Simulation summary

With r²SCAN, we obtain for Ba3W2O9 (R-3m) a ΔE_f of -2.92 eV atom⁻¹. With DD-r2SCANH with spin-orbit coupling, we obtain for zirconium dichloride (#194) a calculated bandgap energy of 1.50 eV. With PBEsol, we obtain for Y₃Al (#221) a net spin moment of 0.00 μB/atom. With r2SCAN+rVV10, we obtain for Ag₂VO₄ (#121) an energy width ΔE of the transparent range above the lowest plasmon resonance of 0.21 eV, a width of the photon-energy interval showing hyperbolic behaviour of 0.05 eV, a chroma C* of 13, a L* value of 49, a red–green coordinate a* of 1 and a CIELAB b* of -13. Calculations on Li₂P₂S₆ (#12) with r2SCAN+D4 yield a density of 2.17 g/cm^3 and a decomposition energy ΔE_d (compound minus competing phases) of 16 meV/atom. Calculations on Zr₂PdH₂ (#139) with r²SCAN yield a density of 7.47 g/cm^3, a decomposition energy ΔE_d (compound minus competing phases) of 60 meV/atom and a DOS at E_F of 0.68 per eV per atom. Calculations on K2NiF4-type calcium orthogermanate (#139) with HSE06 yield a calculated smallest direct gap of 5.61 eV. Calculations on mercurous molybdate (#63) with r²SCAN yield a calculated bandgap energy of 2.46 eV. With r²SCAN, we obtain for Ga2Sb(PO4)3 (C2) a density of 3.32 g/cm^3 and an E_coh per atom of 5.10 eV atom⁻¹. Calculations on PdSnS (P213) with PBEsol yield a net spin moment of 0.00 μB/atom. With HSE06, we obtain for LiCaCl₃ (#167) a calculated smallest direct gap of 7.00 eV. Calculations on RbNaTe (#129) with HSE06+D3 yield a calculated smallest direct gap of 3.08 eV, a density of 3.81 g/cm^3 and a decomposition energy ΔE_d (compound minus competing phases) of -48 meV/atom.